Relaxed structures from a DFT study of a neutral P atom on As's site in clean InAs(110)

They can include metastable forms and reference structures, such as a clean host or a free molecule. Learned potentials proposed many of the starting structures, and made any amorphous part.

A slab (As53H12In54P), relaxed in r2SCAN+rVV10 with the first 24 atoms held:
120
Lattice="12.9031 0 0 0 12.1652 0 0 0 32.5" pbc="T T F"
H 0 1.01 6
H 4.301 1.01 6
H 8.602 1.01 6
H 0 7.093 6
H 4.301 7.093 6
H 8.602 7.093 6
H 2.151 3.679 6.18
H 6.452 3.679 6.18
H 10.753 3.679 6.18
H 2.151 9.761 6.18
H 6.452 9.761 6.18
H 10.753 9.761 6.18
In 0 0 7.429
In 4.301 0 7.429
In 8.602 0 7.429
As 2.151 4.562 7.429
As 6.452 4.562 7.429
As 10.753 4.562 7.429
In 0 6.083 7.429
In 4.301 6.083 7.429
In 8.602 6.083 7.429
As 2.151 10.645 7.429
As 6.452 10.645 7.429
As 10.753 10.645 7.429
In 2.151 2.937 9.52
In 6.452 2.938 9.52
In 10.752 2.938 9.52
In 2.151 9.02 9.52
In 6.452 9.02 9.52
In 10.752 9.02 9.52
As 0 1.417 9.616
As 4.301 1.417 9.616
As 8.602 1.416 9.616
As 0 7.499 9.616
As 4.301 7.499 9.616
As 8.602 7.499 9.616
As 2.15 4.446 11.692
As 6.452 4.445 11.693
As 10.752 4.446 11.693
In 0 5.965 11.745
In 4.301 5.965 11.745
In 8.602 5.965 11.746
As 2.151 10.528 11.693
As 6.452 10.528 11.694
As 10.752 10.528 11.694
In 0 12.047 11.746
In 4.302 12.047 11.746
In 8.602 12.047 11.746
As 0 1.412 13.879
As 4.301 1.413 13.879
As 8.602 1.413 13.88
In 2.15 2.932 13.853
In 6.452 2.933 13.856
In 10.753 2.933 13.856
As 0 7.495 13.879
As 4.301 7.495 13.879
As 8.602 7.495 13.88
In 2.15 9.015 13.855
In 6.452 9.015 13.856
In 10.752 9.016 13.856
As 2.151 4.445 16.016
As 6.452 4.445 16.02
As 10.752 4.445 16.02
In 0 5.966 16.018
In 4.302 5.966 16.017
In 8.602 5.967 16.019
As 2.15 10.528 16.018
As 6.452 10.527 16.02
As 10.752 10.527 16.02
In -0.001 12.048 16.018
In 4.302 12.048 16.017
In 8.602 12.049 16.019
As -0.001 1.416 18.155
As 4.301 1.415 18.155
As 8.602 1.414 18.158
In 2.151 2.937 18.182
In 6.452 2.937 18.187
In 10.752 2.937 18.187
As 0 7.499 18.155
As 4.301 7.499 18.155
As 8.602 7.499 18.158
In 2.151 9.02 18.185
In 6.451 9.02 18.189
In 10.753 9.02 18.189
In 0.003 5.968 20.285
In 4.298 5.968 20.285
In 8.602 5.967 20.288
In 8.602 12.047 20.288
In 0.001 12.051 20.287
In 4.301 12.052 20.287
As 2.151 4.429 20.352
As 6.45 4.433 20.357
As 10.754 4.433 20.357
As 2.151 10.517 20.355
As 6.45 10.513 20.362
As 10.755 10.513 20.362
As 0.001 1.426 22.445
As 4.3 1.426 22.445
As 8.602 1.426 22.444
As 0.004 7.507 22.445
As 4.297 7.507 22.445
As 8.602 7.505 22.447
In 2.15 2.954 22.578
In 6.451 2.953 22.576
In 10.753 2.953 22.577
In 2.15 9.039 22.575
In 6.45 9.032 22.584
In 10.754 9.032 22.584
In 0.034 5.514 24.127
In 4.268 5.514 24.127
In 8.602 11.62 24.149
In 8.603 5.534 24.155
In 0.001 11.62 24.151
In 4.301 11.62 24.15
P 2.151 4.291 24.76
As 6.435 4.257 24.886
As 10.77 4.258 24.886
As 2.151 10.337 24.889
As 6.452 10.34 24.892
As 10.753 10.34 24.893

A slab (As53H12In54P), relaxed in r2SCAN+rVV10 with the first 24 atoms held:
120
Lattice="12.9031 0 0 0 12.1652 0 0 0 32.5" pbc="T T F"
H 0 1.01 6
H 4.301 1.01 6
H 8.602 1.01 6
H 0 7.093 6
H 4.301 7.093 6
H 8.602 7.093 6
H 2.151 3.679 6.18
H 6.452 3.679 6.18
H 10.753 3.679 6.18
H 2.151 9.761 6.18
H 6.452 9.761 6.18
H 10.753 9.761 6.18
In 0 0 7.429
In 4.301 0 7.429
In 8.602 0 7.429
As 2.151 4.562 7.429
As 6.452 4.562 7.429
As 10.753 4.562 7.429
In 0 6.083 7.429
In 4.301 6.083 7.429
In 8.602 6.083 7.429
As 2.151 10.645 7.429
As 6.452 10.645 7.429
As 10.753 10.645 7.429
In 2.151 2.938 9.52
In 6.452 2.938 9.52
In 10.753 2.937 9.52
In 2.151 9.02 9.52
In 6.451 9.02 9.52
In 10.753 9.02 9.52
As 0 1.417 9.617
As 4.301 1.417 9.616
As 8.602 1.416 9.616
As 0 7.5 9.616
As 4.301 7.499 9.617
As 8.602 7.499 9.616
As 2.15 4.446 11.693
As 6.452 4.446 11.693
As 10.753 4.445 11.693
In -0.001 5.965 11.745
In 4.301 5.965 11.747
In 8.603 5.965 11.745
As 2.151 10.528 11.692
As 6.452 10.528 11.692
As 10.753 10.529 11.693
In 0 12.047 11.746
In 4.301 12.047 11.745
In 8.602 12.047 11.746
As 0 1.412 13.881
As 4.301 1.413 13.878
As 8.602 1.413 13.881
In 2.15 2.933 13.855
In 6.452 2.933 13.855
In 10.753 2.933 13.855
As 4.301 7.494 13.883
As 8.604 7.495 13.879
As 12.902 7.495 13.879
In 2.15 9.014 13.853
In 6.452 9.014 13.854
In 10.753 9.018 13.856
As 2.15 4.445 16.018
As 6.453 4.445 16.018
As 10.753 4.44 16.022
In 4.301 5.964 16.022
In 8.604 5.965 16.017
In 12.901 5.965 16.017
As 2.15 10.528 16.015
As 6.452 10.528 16.015
As 10.753 10.531 16.02
In 4.301 12.049 16.016
In 0.002 12.052 16.022
In 8.601 12.052 16.022
As 0.008 1.415 18.163
As 4.301 1.416 18.154
As 8.594 1.415 18.163
In 2.156 2.944 18.19
In 6.446 2.944 18.19
In 10.752 2.928 18.19
As 0 7.496 18.154
As 4.301 7.5 18.158
As 8.603 7.496 18.154
In 2.15 9.021 18.18
In 6.452 9.02 18.181
In 10.753 9.019 18.184
In 4.301 5.999 20.308
In 8.604 5.959 20.281
In 12.901 5.959 20.281
In 0.008 12.047 20.294
In 4.301 12.049 20.282
In 8.595 12.047 20.294
As 2.16 4.441 20.36
As 6.442 4.441 20.36
As 10.753 4.421 20.36
As 2.157 10.506 20.356
As 6.445 10.506 20.356
As 10.753 10.521 20.351
As 4.301 1.424 22.443
As 0.008 7.511 22.427
P 4.301 7.51 22.402
As 8.594 7.511 22.427
As 0.007 1.421 22.455
As 8.594 1.421 22.454
In 10.752 2.943 22.585
In 2.155 2.96 22.581
In 6.447 2.96 22.581
In 2.199 8.991 22.554
In 6.402 8.991 22.554
In 10.752 9.035 22.564
In 8.605 5.545 24.134
In 12.901 5.545 24.134
In 4.301 5.607 24.071
In 0.01 11.589 24.133
In 4.301 11.605 24.133
In 8.593 11.589 24.133
As 2.178 4.308 24.865
As 6.425 4.308 24.865
As 10.753 4.264 24.885
As 2.164 10.301 24.863
As 6.439 10.301 24.863
As 10.753 10.325 24.88

A slab (As53H12In54P), relaxed in r2SCAN+rVV10 with the first 24 atoms held:
120
Lattice="12.9031 0 0 0 12.1652 0 0 0 32.5" pbc="T T F"
H 0 1.01 6
H 4.301 1.01 6
H 8.602 1.01 6
H 0 7.093 6
H 4.301 7.093 6
H 8.602 7.093 6
H 2.151 3.679 6.18
H 6.452 3.679 6.18
H 10.753 3.679 6.18
H 2.151 9.761 6.18
H 6.452 9.761 6.18
H 10.753 9.761 6.18
In 0 0 7.429
In 4.301 0 7.429
In 8.602 0 7.429
As 2.151 4.562 7.429
As 6.452 4.562 7.429
As 10.753 4.562 7.429
In 0 6.083 7.429
In 4.301 6.083 7.429
In 8.602 6.083 7.429
As 2.151 10.645 7.429
As 6.452 10.645 7.429
As 10.753 10.645 7.429
In 2.151 2.939 9.523
In 6.452 2.938 9.52
In 10.752 2.938 9.52
In 2.151 9.019 9.519
In 6.451 9.02 9.52
In 10.753 9.02 9.52
As 0 1.418 9.616
As 4.301 1.418 9.616
As 8.602 1.417 9.616
As 0 7.498 9.616
As 4.301 7.498 9.616
As 8.602 7.5 9.616
As 2.15 4.444 11.7
As 6.453 4.446 11.694
As 10.751 4.446 11.694
In 0 5.963 11.745
In 4.301 5.963 11.745
In 8.602 5.968 11.747
As 2.151 10.528 11.691
As 6.451 10.528 11.693
As 10.753 10.528 11.693
In 0 12.047 11.744
In 4.301 12.047 11.744
In 8.602 12.047 11.745
As -0.001 1.412 13.878
As 4.302 1.413 13.877
As 8.602 1.407 13.881
In 2.15 2.931 13.864
In 6.453 2.931 13.855
In 10.751 2.931 13.855
As 0 7.496 13.877
As 4.301 7.496 13.877
As 8.602 7.5 13.88
In 2.15 9.016 13.854
In 6.449 9.019 13.857
In 10.755 9.019 13.857
As 2.151 4.443 16.03
As 6.451 4.444 16.016
As 10.754 4.444 16.016
In 0.002 5.965 16.013
In 4.299 5.965 16.013
In 8.602 5.963 16.012
As 2.15 10.528 16.017
As 6.444 10.527 16.024
As 10.761 10.527 16.024
In 8.602 12.04 16.019
In 0.006 12.057 16.021
In 4.295 12.057 16.02
As 8.602 7.495 18.149
As 0.01 1.43 18.157
As 4.291 1.429 18.157
As 8.602 1.414 18.151
In 6.452 2.936 18.185
In 10.752 2.936 18.185
In 2.151 2.972 18.227
As 0.008 7.484 18.158
As 4.293 7.484 18.159
In 2.151 9.016 18.181
In 6.446 9.007 18.185
In 10.758 9.007 18.185
P 2.151 4.443 20.332
In 0.046 5.932 20.277
In 4.255 5.931 20.277
In 8.602 5.968 20.281
As 2.151 10.514 20.35
As 6.451 10.512 20.347
As 10.753 10.511 20.347
In 4.303 12.048 20.274
In 8.602 12.046 20.278
In 12.901 12.048 20.274
As 6.442 4.436 20.35
As 10.763 4.436 20.351
As 0.009 1.442 22.415
As 4.292 1.442 22.415
As 8.602 1.425 22.433
As 0.009 7.495 22.423
As 4.292 7.495 22.423
As 8.602 7.507 22.439
In 2.15 2.994 22.489
In 6.452 2.953 22.567
In 10.752 2.953 22.567
In 2.15 9.034 22.571
In 6.443 9.027 22.562
In 10.761 9.027 22.562
In -0.001 5.533 24.136
In 4.303 5.533 24.136
In 8.602 5.534 24.142
In 0.01 11.638 24.122
In 4.292 11.638 24.122
In 8.602 11.611 24.129
As 2.151 4.235 24.836
As 6.452 4.252 24.882
As 10.753 4.253 24.881
As 2.151 10.349 24.875
As 6.438 10.345 24.864
As 10.766 10.346 24.864

A slab (As53H12In54P), relaxed in r2SCAN+rVV10 with the first 24 atoms held:
120
Lattice="12.9031 0 0 0 12.1652 0 0 0 32.5" pbc="T T F"
H 0 1.01 6
H 4.301 1.01 6
H 8.602 1.01 6
H 0 7.093 6
H 4.301 7.093 6
H 8.602 7.093 6
H 2.151 3.679 6.18
H 6.452 3.679 6.18
H 10.753 3.679 6.18
H 2.151 9.761 6.18
H 6.452 9.761 6.18
H 10.753 9.761 6.18
In 0 0 7.429
In 4.301 0 7.429
In 8.602 0 7.429
As 2.151 4.562 7.429
As 6.452 4.562 7.429
As 10.753 4.562 7.429
In 0 6.083 7.429
In 4.301 6.083 7.429
In 8.602 6.083 7.429
As 2.151 10.645 7.429
As 6.452 10.645 7.429
As 10.753 10.645 7.429
In 2.151 2.938 9.52
In 6.451 2.938 9.52
In 10.753 2.937 9.519
In 2.151 9.019 9.519
In 6.451 9.019 9.519
In 10.753 9.022 9.521
As 0 1.417 9.616
As 4.301 1.417 9.615
As 8.602 1.417 9.616
As -0.001 7.499 9.616
As 4.301 7.497 9.62
As 8.603 7.499 9.616
As 2.15 4.446 11.692
As 6.452 4.446 11.692
As 10.753 4.44 11.695
In 8.604 5.963 11.744
In 12.901 5.963 11.744
As 2.151 10.529 11.69
As 6.451 10.529 11.69
As 10.753 10.533 11.693
In 4.301 12.048 11.744
In 0.002 12.05 11.746
In 8.6 12.05 11.747
In 4.301 5.963 11.754
In 10.753 9.013 13.849
As 0.009 1.412 13.884
As 4.301 1.413 13.877
As 8.594 1.412 13.884
In 2.156 2.941 13.859
In 6.446 2.941 13.859
In 10.753 2.923 13.856
As 0.001 7.495 13.876
As 4.301 7.494 13.891
As 8.602 7.495 13.876
In 2.152 9.014 13.85
In 6.45 9.015 13.85
As 10.753 4.443 16.013
As 2.161 4.46 16.02
As 6.441 4.46 16.021
In 0 5.964 16.014
In 8.603 5.964 16.014
As 2.159 10.512 16.022
As 6.443 10.512 16.022
As 10.753 10.525 16.012
In 0.007 12.037 16.017
In 4.301 12.044 16.011
In 8.595 12.037 16.017
In 4.301 6.004 16.061
As 0.002 1.414 18.145
As 4.301 1.414 18.146
As 8.6 1.414 18.145
As 0.01 7.501 18.146
P 4.301 7.498 18.145
As 8.592 7.501 18.146
In 2.151 2.937 18.176
In 6.451 2.937 18.176
In 10.752 2.932 18.177
In 2.199 8.979 18.176
In 6.403 8.979 18.176
In 10.753 9.018 18.178
In 4.301 6.003 20.22
As 2.161 4.448 20.334
As 6.441 4.448 20.334
As 10.753 4.431 20.344
In -0.001 5.967 20.273
In 8.603 5.967 20.273
As 2.159 10.498 20.335
As 6.444 10.498 20.335
As 10.753 10.512 20.348
In 0.007 12.037 20.265
In 4.301 12.044 20.272
In 8.595 12.037 20.265
As 0.009 1.427 22.415
As 4.301 1.426 22.424
As 8.593 1.427 22.415
As -0.001 7.507 22.431
As 4.301 7.509 22.402
As 8.602 7.507 22.431
In 10.752 2.944 22.558
In 2.157 2.962 22.553
In 6.445 2.963 22.553
In 2.151 9.035 22.565
In 6.45 9.036 22.565
In 10.752 9.035 22.57
In -0.001 5.532 24.131
In 4.301 5.539 24.111
In 8.604 5.532 24.131
In 0.004 11.627 24.127
In 4.301 11.622 24.132
In 8.598 11.627 24.127
As 10.753 4.246 24.87
As 2.156 4.258 24.868
As 6.447 4.258 24.868
As 2.151 10.341 24.873
As 6.452 10.341 24.873
As 10.753 10.353 24.873

A slab (As53H12In54P), relaxed in r2SCAN+rVV10 with the first 24 atoms held:
120
Lattice="12.9031 0 0 0 12.1652 0 0 0 32.5" pbc="T T F"
H 0 1.01 6
H 4.301 1.01 6
H 8.602 1.01 6
H 0 7.093 6
H 4.301 7.093 6
H 8.602 7.093 6
H 2.151 3.679 6.18
H 6.452 3.679 6.18
H 10.753 3.679 6.18
H 2.151 9.761 6.18
H 6.452 9.761 6.18
H 10.753 9.761 6.18
In 0 0 7.429
In 4.301 0 7.429
In 8.602 0 7.429
As 2.151 4.562 7.429
As 6.452 4.562 7.429
As 10.753 4.562 7.429
In 0 6.083 7.429
In 4.301 6.083 7.429
In 8.602 6.083 7.429
As 2.151 10.645 7.429
As 6.452 10.645 7.429
As 10.753 10.645 7.429
In 2.156 2.944 9.524
In 6.446 2.944 9.524
In 10.753 2.931 9.518
In 2.153 9.019 9.517
In 6.449 9.019 9.517
In 10.753 9.016 9.516
As 0.007 1.415 9.619
As 4.301 1.416 9.616
As 8.595 1.415 9.619
As 0.001 7.499 9.614
As 4.301 7.496 9.622
As 8.601 7.499 9.614
As 10.753 4.443 11.687
As 2.161 4.46 11.695
As 6.441 4.459 11.695
In -0.001 5.962 11.742
In 8.603 5.962 11.742
As 2.159 10.513 11.697
As 6.443 10.513 11.697
As 10.753 10.527 11.686
In 0.007 12.036 11.743
In 4.301 12.043 11.741
In 8.595 12.036 11.744
In 4.301 6 11.783
In 2.151 2.933 13.845
In 6.451 2.933 13.846
In 10.753 2.927 13.845
In 2.199 8.974 13.846
In 6.403 8.975 13.846
In 10.753 9.014 13.846
As 0.003 1.411 13.869
As 4.301 1.412 13.871
As 8.599 1.411 13.869
As 0.01 7.498 13.87
P 4.301 7.494 13.863
As 8.592 7.498 13.87
In 4.301 6.004 15.949
As 10.753 4.443 16.005
As 2.161 4.46 15.996
As 6.441 4.46 15.997
In -0.001 5.964 16.003
In 8.603 5.964 16.003
As 2.159 10.512 15.996
As 6.443 10.512 15.996
As 10.753 10.525 16.008
In 0.007 12.036 15.998
In 4.301 12.044 16.005
In 8.595 12.036 15.998
As 0.008 1.415 18.13
As 4.301 1.416 18.138
As 8.593 1.415 18.13
As 0.001 7.497 18.14
As 4.301 7.496 18.119
As 8.601 7.497 18.14
In 2.156 2.945 18.162
In 6.446 2.945 18.162
In 10.752 2.927 18.167
In 2.152 9.019 18.172
In 6.45 9.018 18.172
In 10.753 9.017 18.175
As 2.15 4.431 20.338
As 6.452 4.431 20.338
As 10.753 4.425 20.337
In 4.301 5.964 20.25
In 8.604 5.964 20.267
In 12.901 5.964 20.267
As 2.151 10.517 20.339
As 6.452 10.517 20.339
As 10.753 10.522 20.338
In 0.003 12.055 20.264
In 4.301 12.052 20.269
In 8.6 12.054 20.265
As 0.001 1.426 22.424
As 4.301 1.426 22.427
As 8.601 1.426 22.424
As 4.301 7.508 22.407
As 8.604 7.509 22.422
As 12.901 7.509 22.422
In 2.151 2.955 22.561
In 6.451 2.955 22.561
In 10.752 2.953 22.563
In 2.15 9.035 22.558
In 6.451 9.035 22.558
In 10.752 9.04 22.559
In 0 5.54 24.129
In 4.302 5.542 24.119
In 8.603 5.54 24.129
In 0.001 11.619 24.128
In 4.302 11.618 24.13
In 8.601 11.619 24.128
As 2.153 4.263 24.869
As 6.45 4.262 24.869
As 10.753 4.259 24.872
As 2.151 10.336 24.87
As 6.452 10.336 24.87
As 10.753 10.34 24.871
